Simulation summary

- α-cristobalite SiO2(101) with a single-silanol density of 4.9 nm⁻², loss peak (mostly the O-H stretch of OH bonded to Si) in the infrared difference spectrum (after less before, reacting groups only, field normal to the surface, 20 cm-1 line width) of the step O-SiMe3* + ZnEt2 → O-ZnEt* + SiMe3Et (earlier: SiMe3(NMe2) binds at O-H and loses NMe2 as HNMe2), lateral cell size 1.6 nm²: r²SCAN+rVV10 (remark: not checked against measurements; the product may have lower forms) IR intensity loss per cell (equivalent single line of the same peak height) 31 km/mol
- p(2×2)-O on Ru(0001) at a quarter monolayer in hcp hollows, band of the antisymmetric N-C stretch of CH3 bonded to N (mixed with the rock of CH3 bonded to N; the lower in wavenumber of 2 such; 2 modes per cell) at the reacting site after the step Ti(NMe2)4 → Ti(NMe2)3* + NMe2*, lateral cell size 1.0 nm²: r²SCAN+rVV10 (remark: such values missed their lab check in r2SCAN+rVV10; the product may have lower forms) harmonic vibrational frequency (intensity-weighted average) 1039 cm⁻¹, harmonic wavenumber after deuteration (H → D) 809 cm⁻¹
- Al1 N1, substitutional Sb on the N site, charge -1, spin 1/2, about Cs symmetry, nucleus: Al with 3 N at 1.92 to 1.93 Å, 1 Sb at 2.41 Å and 2 Al at 2.61 to 2.63 Å, with the most spin: DD-PBE0 on HSE06 geometries (remark: the isotropic part lacks core polarization) isotropic hyperfine parameter a for ²⁷Al 322 MHz, ²⁷Al anisotropic hyperfine constant b (A∥ = a + 2b) 29.8 MHz
- amorphous phase of Ru36Al24C40, liquid-quenched, without atomic vibrations: PBEsol + Kubo-Greenwood (remark: the same calculation in r2SCAN missed its lab check on glasses; the true value may be far higher, owing to localization; some light atoms bonded to each other; not fully relaxed; a learned potential made the glass) ρ_res 370 μΩ·cm
- orthorhombic Si1 Ti1 (Pnma, No. 62), complex of interstitial B and a Ti vacancy: DFT-r2SCAN (remark: not checked against measurements; a lower pair with a displaced host atom isn't counted; only metastable, as the same atoms are lower as a pair) formation energy relative to the most stable B site in the extreme Ti-rich limit, where a native defect has zero formation energy 6.09 eV, formation energy relative to the most stable B site in the extreme Si-rich limit, where a native defect has zero formation energy 0.00 eV, formation energy above that of the most favorable B site, for chemical potentials at the middle of their allowed range 2.58 eV
- reaction Ni(EtCp)2(g) + 3 AlH3(N(CH3)3)(g) → NiAl3(s) + 2 EtCpH(g) + 3 N(CH3)3(g) + 7/2 H2(g), EtCpH: 1-ethylcyclopentadiene: rev-vdW-DF2 (remark: this method missed its lab check, putting depositions too far uphill) electronic energy of reaction -2.52 eV, reaction Gibbs energy at 200 °C with all gaseous species at partial pressures of 1 bar -5.17 eV, reaction Gibbs energy at 300 °C with all gaseous species at partial pressures of 1 bar -5.71 eV, reaction Gibbs energy at 400 °C with all gaseous species at partial pressures of 1 bar -6.26 eV
- Ga2O3 in the amorphous phase, Ga atom (neighbours O at 1.84, 1.86, 1.90 and 1.93 Å; nearest metal Ga at 2.84 Å; 2.55 Å from the defect) at an O vacancy (charge +2; the missing O was bonded to 3 Ga; nearest metals Ga at 2.3 Å, Ga at 2.3 Å, Ga at 2.5 Å, Ga at 3.1 Å and Ga at 3.1 Å): HSE06 on r²SCAN geometries (remark: such values missed their lab check; a learned potential made the glass) C_Q (e²qQ/h) of ⁷¹Ga 29.5 MHz, electric field gradient asymmetry parameter 0.50
- zinc-blende GaAs (F-43m), Si on Ga's site next to Zn on Ga's site, charge 0, Cs symmetry, local vibrational mode: the 2nd highest of 3: RPBE at r²SCAN's lattice harmonic mode frequency ω (64-site supercell, Brillouin zone sampled at one point) 375 cm⁻¹
- Mo diffusion along the Σ11 symmetric tilt grain boundary of fcc Ir with boundary plane (113) and tilt axis [1-10]: DFT-r2SCAN (remark: this method missed its lab check) Em of the substitutional Mo–Ir vacancy pair along [1-10] 1.33 eV, Em of the substitutional Mo–Ir vacancy pair along [33-2] 2.67 eV
- SiO2 on Si0.75Ge0.25(110) biaxially strained to the Si lattice constant, O atom (bonded to 1 H at 0.97 Å and 2 Si at 1.74 to 1.87 Å; bonded to the added H; 1.0 Å into the amorphous SiO2 from the interface) at interstitial H (charge +1; 1.2 Å into the amorphous SiO2 from the interface) in a stack: DFT-HSE06 (remark: one small model of the interface) q_IAO(O) in the ground state -0.73 e
- amorphous oxide of In and Zn in the atomic ratio 1:5, O atom (bonded to 4 Zn; 3.80 Å from the defect) at interstitial H (charge +1; as a hydroxyl; nearest metals Zn at 2.4 Å, Zn at 2.4 Å, Zn at 2.5 Å, In at 2.7 Å and Zn at 2.7 Å): DFT-r2SCAN (remark: not checked against measurements; a learned potential made the glass; without the cell's charged background, about 0.2 eV higher per unit of positive charge; with the core hole its sign may differ) initial-state O 1s core-level binding energy shift relative to the O average in the defect-free film 0.50 eV, initial-state chemical shift of the O 1s XPS binding energy from the same atom's defect-free value 0.05 eV
- the reaction Hf(CH3)2Cp2* → Hf(CH2)(CH3)Cp2* + H* on Hf/N-terminated HfN(100): rev-vdW-DF2 (remark: this method missed its lab check; an adsorbed state has a lower form, perhaps behind a barrier; the barrier may be too low, as DFT didn't follow the whole path) ETS − EIS, with the adsorbed reactant as initial state 1.08 eV
- N on O's site near the interface of Al2O3 on Al0.25Ga0.75N(0001), 1.7 Å into the amorphous Al2O3 from interface 2, the N face, (000-1), of Al0.25Ga0.75N against Al2O3, at a site bonded to 3 Al: TASK (remark: one site in one model; the defect moves or rebonds away from this site; the same calculation in HSE06 missed its lab check) effective electron correlation energy, U_eff, of the defect in charge state 0 1.07 eV
- alpha-Al2O3 (R-3c, No. 167), substitutional Ni on the Al site, charge -1, spin 1, about C3 symmetry, nucleus: Ni with 6 O at 1.98 to 2.07 Å, part of the defect and with the most spin: DFT-HSE06 (remark: transition-metal guests' couplings missed their lab check; much of the isotropic part may be the PAW potential's error; the orbital term is left out, and may be large) A_iso(⁶¹Ni) 73.5 MHz
- Ga dangling bond (backed by three N) after S addition, near the interface of Si3N4 on the polar faces of GaN, 0.6 Å inside GaN from interface 1, Si3N4/GaN on the (0001) Ga face: HISS (remark: one site in one model; the site was built around H, so may be tight; a lower structure may be missing; the passivant also bonds to other atoms; not checked against measurements) dissociation energy for release of a free S atom, defect charge q = 0 in both initial and final states 2.72 eV, energy released on binding a free S atom when EF lies at the top of the GaN valence band 3.60 eV
- adsorbed HCOOH splitting into adsorbed HCO and OH on Rh(211) predosed with 1.7 (EtCp) per nm², simulation cell of 1.78 nm² in the surface plane: harmonic transition-state theory on optB88-vdW//rev-vdW-DF2 (remark: the same calculation in rev-vdW-DF2 missed its lab check on clean surfaces' barriers; any barrier to entering the layer is left out) log₁₀ of the reaction probability per gas-surface collision at 300 °C, without blocking by the layer -0.3
- 8-formula-unit perovskite SrTiO3 cell containing 2 Na in place of Sr and 1 vacant O site, lowest-energy config. found, stress = 0, SG Pm, pseudocubic a ≤ b ≤ c, single domain, 0 K, const. strain: DFT (LDA) (remark: the same calculation in r2SCAN+rVV10 missed its lab check; the cell is polar, so this may be a frozen ferroelectric's response; its symmetry isn't settled; omits the quantum motion that keeps real SrTiO3 non-polar) effective k value along a over ±1 MV/cm 176, field-induced polarization along a at 1 MV/cm (stiffer sense) 12.75 μC/cm2, energy storage density (ESD) at 1 MV/cm in the stiffer of the ±a directions 5.15 J/cm³, induced polarization P_ind (1 MV/cm, E ∥ a, softer sense) 18.28 μC/cm2, dielectric energy density under 1 MV/cm applied in the more polarizable sense along a 7.38 J/cm³
- Pbcn Hf0.5Zr0.5O2 (111) slab in vacuum (8 cation layers), indices based on a 4.9 × 5.7 × 5.2 Å unit cell, layered Hf/Zr ordering, bare surfaces: r²SCAN+rVV10 (remark: not checked against measurements; it may have no barrier to the lower form; only metastable) surface energy (mean of both faces) 1.61 J/m^2, energy with respect to the bulk monoclinic (P21/c) phase 436.6 meV per cation, relative energy (vs. this slab's lowest-energy structure found) 94 meV per cation, absolute difference in E_vac between the top and bottom surfaces 0.25 eV
- cubic S1 Zn1 (F-43m, No. 216), silver interstitial at the Zn-core 30-degree Shockley partial, Burgers vector 1/6⟨112⟩, line along ⟨110⟩, glide plane (111), core structure: glide set, unreconstructed, one defect per 15.2 Å of line: HSE06 on r²SCAN geometries (remark: the same calculation in r2SCAN missed its lab check in Si; includes the potential of a charged line, which depends on the cell) defect–dislocation binding energy for q = +1, positive for attraction 0.18 eV, defect–dislocation binding energy for q = -1, positive for attraction 3.00 eV
- amorphous oxide of Ga and Zn in the atomic ratio 1:2, O atom (bonded to 1 Ga and 2 Zn; 3.08 Å from the defect) at interstitial H (charge -1; as a hydroxyl; nearest metals Ga at 2.5 Å, Zn at 2.6 Å, Ga at 2.7 Å, Zn at 2.7 Å and Zn at 2.7 Å): HSE06 on r²SCAN geometries (remark: such values missed their lab check; a learned potential made the glass; metals trap two of the electrons, and in HSE06 such forms are almost never as stable as charge +1) ¹⁷O quadrupolar coupling constant C_Q 2.74 MHz
- O-doped wurtzite AlN with O on 6.25% of anion sites and charge-compensating vacancies on 2.08% of cation sites, (0001) film at +3% biaxial strain, Al47N45O3 cell, uniform polarization reversal through the layered hexagonal structure: r²SCAN+rVV10 spontaneous polarisation along c, taken as half the switched charge 116.6 μC/cm2, mean anion displacement relative to the cations 1.057 Å, path-averaged dynamical charge of the anion -2.97 e
- elementary step Co(CO)2* → Co(CO)* + CO* over the Al/Co termination of CoAl(110) after deposition of 13.2 Al atoms per nm², simulation cell of 0.91 nm² in the surface plane: harmonic transition-state theory on optB88-vdW//rev-vdW-DF2 (remark: the same calculation in rev-vdW-DF2 missed its lab check on clean surfaces' barriers) log10(k1/s⁻¹), forward step, T = 200 °C 6.2, log10(k1/s⁻¹), forward step, T = 300 °C 7.4, log10(k1/s⁻¹), forward step, T = 400 °C 8.2, log10(k_rev/s⁻¹) at 300 °C, per site at unit coverages 3.5
- amorphous oxide of In and Zn in the atomic ratio 1:3, Zn atom (bonded to 5 O at 1.96 to 2.13 Å), melt-quench model no. 7, without defects: HSE06 on r²SCAN geometries (remark: such values missed their lab check; a learned potential made the glass; the sign means little, as η is near 1) nuclear quadrupole coupling constant C_Q of ⁶⁷Zn 10.5 MHz
- cubic S3 Se1 Zn4 (P-43m, No. 215), substitutional N on the Se site, chemically ordered alloy: DFT-r2SCAN unpaired electron count at charge 0 1, unpaired electron count at charge -1 0.0